Calculated properties

Rb₂AuCuS₂ (space group C2/m) was studied in HSE06, where its computed Eg equals 2.5 eV.
Ba₂MgO₂Cl₂ (space group C2/m) was studied in HSE06, where its computed Eg equals 5.1 eV.
Nb4Ni (space group Fmmm) (at 8 GPa) was studied in r²SCAN, where its computed Eg equals 0.0 eV.
Within HSE06, Cd3Sn3Se5Te (space group P3m1) (on the lattice of Cd3Zn3Se5Te) is found to have a computed Eg of 0.0 eV.